Boltzmann equation in r²SCAN, with Pt's mass set to 73 run on Pt2Zn2GeO8 [#12], temperature: 300, mass of: Pt, mass: 73.0 finished: mean lattice thermal conductivity at 300 K by the Boltzmann equation in r2SCAN, with one element's mass changed = 22.20 W/(m K), lattice thermal conductivity in its best direction at 300 K by the Boltzmann equation in r2SCAN, with one element's mass changed = 29.96 W/(m K), lattice thermal conductivity in its worst direction at 300 K by the Boltzmann equation in r2SCAN, with one element's mass changed = 8.47 W/(m K), ratio of the best direction's lattice thermal conductivity to the worst's at 300 K by the Boltzmann equation in r2SCAN, with one element's mass changed = 3.54, mean lattice thermal conductivity with one isotope of each element at 300 K by the Boltzmann equation in r2SCAN, with one element's mass changed = 22.65 W/(m K), mean width of the phonons, as a share of their frequency, at 300 K by the Boltzmann equation in r2SCAN, with one element's mass changed = 1.10 %
B3LYP run on Al3Li5B2Te10 [#1] finished: formation energy = -0.68 eV/atom
r²SCAN+D4 run on Bi2Ge4Se7 [#147] finished: volume = 26.5 Å³/atom
Meep, on r²SCAN run on Re3TaTi2 [#164] finished: wire-grid extinction ratio at 365 nm = 57.5 dB, wire-grid transmittance at 365 nm = 57 %